Task: estimate the PBEsol on r2SCAN geometries result for Mn diffusion via vacancies in ruthenium monoaluminide (RuAl) [Pm-3m] (substitutional on the Al site, paired with V_Al) (remark: the same calculation in r2SCAN missed its lab check; the vacancy wasn't relaxed in its final electronic state).
Answer: activation energy of diffusion at a fixed vacancy concentration 4.21 eV

Task: estimate the r²SCAN result for Ag migration by the vacancy mechanism in TaC [Fm-3m] (on C's site, paired with a vacancy of C) (remark: this method missed its lab check).
Answer: activation energy of diffusion at a fixed vacancy concentration 3.19 eV

Q: What does PBEsol on r2SCAN geometries give for Cu migration by the vacancy mechanism in Nb4N3 [I4/mmm] (on Nb's site, paired with a vacancy of Nb) (remark: the same calculation in r2SCAN missed its lab check)?
A: The activation energy of diffusion at a fixed vacancy concentration is 3.22 eV.

Q: What does RPBE on r2SCAN geometries give for Ni diffusion via vacancies in titanium diboride (TiB2) [P6/mmm] (substitutional on the Ti site, paired with V_Ti) (remark: the same calculation in r2SCAN missed its lab check; may not be converged with the cell's size; an upper bound)?
A: The activation energy of diffusion at a fixed vacancy concentration is 4.46 eV.